{"formula": "ScZrN2", "sg": "R-3m", "xc": "phonons alone in r²SCAN, at 300 K", "mean free path of conduction electrons at room temperature with the r2SCAN meta-GGA [nm]": 8.0}
{"formula": "ZrCuSi2", "sg": "P4/nmm", "xc": "phonons alone in r²SCAN, at 300 K", "mean free path of conduction electrons at room temperature with the r2SCAN meta-GGA [nm]": 7.8}
{"formula": "L12 lanthanum tristannide", "xc": "phonons alone in r²SCAN, at 300 K", "mean free path of conduction electrons at room temperature with the r2SCAN meta-GGA [nm]": 4.0}
{"formula": "Ti2CN", "sg": "R-3m", "xc": "phonons alone in r²SCAN, at 300 K", "mean free path of conduction electrons at room temperature with the r2SCAN meta-GGA [nm]": 7.0}
{"formula": "LiPt2In4", "sg": "P4/mmm", "xc": "phonons alone in r²SCAN, at 300 K", "mean free path of conduction electrons at room temperature with the r2SCAN meta-GGA [nm]": 15.0}
{"formula": "InPb", "sg": "R-3m", "xc": "phonons alone in r²SCAN, at 300 K", "mean free path of conduction electrons at room temperature with the r2SCAN meta-GGA [nm]": 4.2}
{"formula": "Zr6PdSb2", "sg": "P-62m", "xc": "phonons alone in r²SCAN, at 300 K", "mean free path of conduction electrons at room temperature with the r2SCAN meta-GGA [nm]": 4.1}
{"formula": "YCdSn", "sg": "I4/mmm", "xc": "phonons alone in r²SCAN, at 300 K", "mean free path of conduction electrons at room temperature with the r2SCAN meta-GGA [nm]": 15.3}
{"formula": "LaThBeSi3", "sg": "Imm2", "xc": "phonons alone in r²SCAN, at 300 K", "mean free path of conduction electrons at room temperature with the r2SCAN meta-GGA [nm]": 10.5}
{"formula": "LiPdCdIn", "sg": "F-43m", "xc": "phonons alone in r²SCAN, at 300 K", "mean free path of conduction electrons at room temperature with the r2SCAN meta-GGA [nm]": 16.5}
{"formula": "Ti2TcB4", "sg": "Imm2", "xc": "phonons alone in r²SCAN, at 300 K", "mean free path of conduction electrons at room temperature with the r2SCAN meta-GGA [nm]": 6.0}
{"formula": "KAlSi", "sg": "P4/nmm", "xc": "phonons alone in r²SCAN, at 300 K", "mean free path of conduction electrons at room temperature with the r2SCAN meta-GGA [nm]": 8.3}